Calculated properties

According to DFT (PBE), monostrontium ruthenate (Pm-3m) (on the lattice of SrHfO3) has an average nearest-neighbor distance of 2.241 Å and a ⟨d⟩ from the Ru site to its 6 NNs of 2.069 Å.
According to DFT (PBE), GeO2 (Fm-3m) has an average nearest-neighbor distance of 2.087 Å, an a of 4.820 Å and a smallest separation between any germanium atom and another atom of 2.087 Å.
According to DFT (PBEsol), SmLaRh2Pt2 (Imm2) (+3% biaxial strain in the (001) plane, other dimensions held) has an average nearest-neighbor distance of 2.872 Å, a shortest Sm–neighbor distance in the first coordination shell of 3.162 Å and a maximum distance from Sm to its first-shell neighbors of 3.397 Å.
According to DFT (PBE), a two-dimensional crystal of ZrTiSe4 (+0.8% biaxial strain in its plane) has an average nearest-neighbor distance of 2.611 Å, a thickness between the outermost atoms of 3.152 Å, a shortest Zr–neighbor distance in the first coordination shell of 2.689 Å and a maximum distance from Zr to its first-shell neighbors of 2.691 Å.
At the PBE+D3(BJ) level, VMoSSe3 (P3m1) (on the lattice of TaMoSSe3) shows an average nearest-neighbor distance of 2.480 Å and a ⟨d⟩ from the V site to its 6 NNs of 2.492 Å.
At the DFT (PBEsol) level, Hf2Si3C5 (P3m1) (+3% biaxial strain in the (11-20) plane, other dimensions held) shows an average nearest-neighbor distance of 1.992 Å, a shortest Si–neighbor distance in the first coordination shell of 1.898 Å and a maximum distance from Si to its first-shell neighbors of 2.033 Å.
According to r2SCAN meta-GGA, Pd2Ni2SiGe3 (Pm) (+3% uniaxial strain along [100], other dimensions held) has an average nearest-neighbor distance of 2.398 Å, a shortest Si–neighbor distance in the first coordination shell of 2.374 Å and a maximum distance from Si to its first-shell neighbors of 2.772 Å.
According to DFT (PBEsol), Cs2HgSe (Fm-3m) (on the lattice of Cs2HgTe) has an average nearest-neighbor distance of 3.811 Å and a ⟨d⟩ from the Se site to its 8 NNs of 3.811 Å.
At the DFT (PBEsol) level, cubic strontium titanium trioxide (Pm-3m) (on the lattice of BaTiO3) shows an average nearest-neighbor distance of 2.156 Å and a ⟨d⟩ from the Sr site to its 12 NNs of 2.816 Å.
At the r2SCAN meta-GGA level, Ni2Cu3 (C2/m) (-3% uniaxial strain along [100], other dimensions held) shows an average nearest-neighbor distance of 2.421 Å, a shortest Ni–neighbor distance in the first coordination shell of 2.424 Å and a maximum distance from Ni to its first-shell neighbors of 2.507 Å.
According to DFT (PBEsol), MoHf2C3 (P6_3mc) (+4.5% uniaxial strain along [11-20], other dimensions held) has an average nearest-neighbor distance of 2.076 Å, a shortest Hf–neighbor distance in the first coordination shell of 2.153 Å and a maximum distance from Hf to its first-shell neighbors of 2.319 Å.
At the DFT (PBE) level, HfTi3O8 (Cmmm) (+4.5% biaxial strain in the (010) plane, other dimensions held) shows an average nearest-neighbor distance of 2.026 Å, a shortest Hf–neighbor distance in the first coordination shell of 2.100 Å and a maximum distance from Hf to its first-shell neighbors of 2.141 Å.
At the r2SCAN meta-GGA level, rocksalt lithium chloride (remark: doubtful) shows an average nearest-neighbor distance of 2.541 Å, a shortest Li–neighbor distance in the first coordination shell of 2.541 Å and a maximum distance from Li to its first-shell neighbors of 2.541 Å.
At the DFT-LDA level, NbTiSi4 (C2/m) (on the lattice of ZrTiSi4) shows an average nearest-neighbor distance of 2.511 Å and a ⟨d⟩ from the Nb site to its 10 NNs of 2.715 Å.
At the DFT (PBEsol) level, MnFeNi (P3m1) (+3.6% shear strain between [0001] and [1-100]) shows an average nearest-neighbor distance of 2.363 Å, a shortest Fe–neighbor distance in the first coordination shell of 2.327 Å and a maximum distance from Fe to its first-shell neighbors of 2.523 Å.
According to PBE+D3(BJ), HfSSe (P3m1) (+4.5% uniaxial strain along [0001], other dimensions held) has an average nearest-neighbor distance of 2.583 Å, a shortest Hf–neighbor distance in the first coordination shell of 2.537 Å and a maximum distance from Hf to its first-shell neighbors of 2.673 Å.
According to DFT (PBEsol), LiAlTaP3 (Ama2) (+1.5% shear strain between [001] and [010]) has an average nearest-neighbor distance of 2.386 Å, a shortest Li–neighbor distance in the first coordination shell of 2.493 Å and a maximum distance from Li to its first-shell neighbors of 2.577 Å.
At the DFT (PBEsol) level, vacancy-ordered double perovskite cesium hexachloropalladate (Fm-3m) (on the lattice of Cs2PdBr6) shows an average nearest-neighbor distance of 2.637 Å and an average distance from the Cl site to its first coordination shell of 2.319 Å.
At the DFT (PBEsol) level, gadolinium dodecaboride (Fm-3m) (+2% uniaxial strain along [110], other dimensions held) shows an average nearest-neighbor distance of 1.812 Å, a shortest B–neighbor distance in the first coordination shell of 1.711 Å and a maximum distance from B to its first-shell neighbors of 1.810 Å.
At the DFT (PBE) level, rocksalt lutetium(III) nitride (remark: doubtful) shows an average nearest-neighbor distance of 2.376 Å.
At the rev-vdW-DF2 level, Nb3MoS8 (Pmm2) (+2% uniaxial strain along [001], other dimensions held) shows an average nearest-neighbor distance of 2.457 Å, a shortest Nb–neighbor distance in the first coordination shell of 2.463 Å and a maximum distance from Nb to its first-shell neighbors of 2.500 Å.
At the DFT (PBEsol) level, CrNbS2O10 (P4) (+3% uniaxial strain along [100], other dimensions held) shows an average nearest-neighbor distance of 1.582 Å, a shortest Nb–neighbor distance in the first coordination shell of 1.901 Å and a maximum distance from Nb to its first-shell neighbors of 2.082 Å.
According to PBE+D3(BJ), TaWS2Se2 (P3m1) (-2.4% biaxial strain in the (0001) plane, other dimensions held) has an average nearest-neighbor distance of 2.464 Å, a shortest S–neighbor distance in the first coordination shell of 2.408 Å and a maximum distance from S to its first-shell neighbors of 2.435 Å.
According to DFT-LDA, HfZr3Si4 (Pm) (on the lattice of HfTi3Si4) has an average nearest-neighbor distance of 2.465 Å and a ⟨d⟩ from the Zr site to its 7 NNs of 2.628 Å.